Computed values

Within r²SCAN, a calcium–indium defect pair (Ca_Hf–In_Hf) in monoclinic hafnium oxide (P2_1/c) (remark: the host may rearrange around Ca_Hf–In_Hf(-1); the host may rearrange around Ca_Hf(0)) is found to have a binding energy of the complex for (Ca_Hf–In_Hf)′ from Ca_Hf^× + In_Hf′ (positive means attraction) of 0.54 eV.